Calculated properties

With HSE06 hybrid DFT, we obtain for a C vacancy with added 4 H near the interface of nitrided SiO2 on the polar faces of 4H-SiC (Si-face 4H-SiC(0001)/nitrided SiO2 interface 1, 3.8 Å on the 4H-SiC side) (remark: one site in one model) a total spin moment in charge state +2 of 0.00 Bohr magnetons.